r2SCAN meta-GGA run on As3 Au4 Ba1 [P4/mmm, no. 123] finished: theoretical energy band gap = 0.00 eV
r2SCAN meta-GGA run on As4 Ga4 S1 Zn1 [R3m, no. 160] finished: effective mass of conduction electrons within the a–b plane = 0.079 m0, effective electron mass in the c direction = 0.091 m0
r2SCAN meta-GGA run on Au5 La8 Ru1 [I-4, no. 82] finished: theoretical energy band gap = 0.00 eV
r2SCAN meta-GGA run on Sc3IrSi3 [Pnma] finished: elastic constant C11 = 248 GPa, elastic constant C12 = 72.0 GPa, elastic constant C13 = 74.5 GPa, elastic constant C22 = 230 GPa, elastic constant C23 = 97.8 GPa, elastic constant C33 = 247 GPa